## K2Na4Ir2O7 in C2/m
r2SCAN meta-GGA results
cell volume per atom: 16.2 Å³ per atom